DFT results

PET-OMat-S (machine-learned potential) predicts that the Y-Ru-Pt compound Y<sub>4</sub>RuPt<sub>3</sub> (P4/mmm, no. 123) has an elastic constant C44 of 37.80 GPa, a Poisson's ratio (Hill average) of 0.331, a longitudinal speed of sound in a polycrystal of 3.989 km/s, a transverse speed of sound in a polycrystal of 2.006 km/s and an elastic Debye temperature of 242.9 K.